Simulation summary

Gd(SeO$_{3}$)Cl [Pnma] | r²SCAN | energy offset ΔE to the next same-spin valence band 0.01 eV
Y2AgIn3 [P3m1] | r²SCAN | L* 79 | CIE a* 2 | CIELAB yellow-blue coordinate b* 3 | CIELAB chroma C* 4
LaNiCuGaSn [P4/nmm] | r²SCAN | electronic density of states N(E$_{F}$) with SO coupling 0.49 per eV per atom
SnSbTe$_{3}$ [P2$_{1}$/m] | r2SCAN+rVV10 | Sn-5s N(E$_{F}$) per eV per Sn atom 0.36 | Sn-5p N(E$_{F}$) per eV per Sn atom 0.087 | Sb-5s N(E$_{F}$) per eV per Sb atom 0.11 | Sb-5p N(E$_{F}$) per eV per Sb atom 0.12 | Te-5s N(E$_{F}$) per eV per Te atom 0.009 | Te-5p N(E$_{F}$) per eV per Te atom 0.52
ZrNb2Mo [P4/mmm] | r²SCAN | volume per atom 18.5 Å³ per atom
pyrite-type MnSe$_{2}$ | r²SCAN | average QTAIM atomic volume of Mn 12.6 Å³ | average QTAIM atomic volume of Se 26.5 Å³
BaRhP [P213] | r²SCAN | mean Bader effective charge Q$_{B}$ of Ba 1.25 e | mean Bader effective charge Q$_{B}$ of Rh -0.57 e | mean Bader effective charge Q$_{B}$ of P -0.68 e
Ag$_{5}$SbSe$_{5}$ [C2/m] | r²SCAN | average interband contribution to Im(ε) in the 800–2500 nm range 16
Pd$_{3}$Te$_{2}$Se$_{6}$ [R$\bar{3}$] | r²SCAN | calculated VBM–CBM gap 0.00 eV
CsCu$_{2}$Br$_{2}$Cl [Cmcm] | r2SCAN+rVV10 | occupation n_5p per Cs atom 6.0 | centroid of the occupied Cs 5p PDOS (E$_{VBM}$ = 0) -8.36 eV | occupation n_3d per Cu atom 9.9 | centroid of the occupied Cu 3d PDOS (E$_{VBM}$ = 0) -1.07 eV | occupation n_4p per Br atom 5.6 | centroid of the occupied Br 4p PDOS (E$_{VBM}$ = 0) -3.40 eV
Cd$_{2}$MnPuO$_{6}$ [R$\bar{3}$] | r2SCAN+U | E$_{f}$ -2.08 eV atom⁻¹
Rh12Ir3Pt [P4/mmm] | r²SCAN (remark: metallic, and in good metals electrons carry most of the heat) | B/G 1.76 | longitudinal sound velocity 5.93 km s⁻¹ | S-wave velocity V$_{S}$ 3.37 km s⁻¹ | v$_{m}$ 3.74 km s⁻¹ | characteristic Debye temperature Θ 464 K | minimum lattice contribution to the thermal conductivity 1.2 W/mK
ZrTi2Ni3PdAs4 [Pm] | r²SCAN | N(E$_{F}$) 0.19 per eV per atom
La$_{2}$ZrS$_{5}$ [Pnma] | r²SCAN | c-axis hole effective mass 0.45 m_0 | hole mass along the b-axis 0.58 m_0 | effective hole mass parallel to a 1.2 m_0
K$_{3}$V$_{5}$S$_{10}$ [P1] | r²SCAN | effective mass m$_{n}$* for electrons 10° away from the a axis 2.9 m_0 | electron effective mass along a direction 9° from [10$\bar{1}$] 3.8 m_0
Fr2NaCeI6 [Fm-3m] | r2SCAN+U | energy offset ΔE to the next same-spin valence band 0.54 eV | depth of the opposite-spin valence-band top below the VBM 0.55 eV